DFT results

Ga in place of Si at the interface of CoSi2(111) on Si(111), type B, 1.95×10¹⁴ per cm² by r²SCAN (remark: an idealized interface; this method failed its lab check) → shift of the electron barrier (doped less clean) 0.05 eV
Hf substituting for Ni at the NiSi(100)/Si(111) interface, 0.65×10¹⁴/cm² by r²SCAN (remark: another sort of site lies lower; an idealized interface; this method failed its lab check) → shift of the electron barrier (doped less clean) 0.03 eV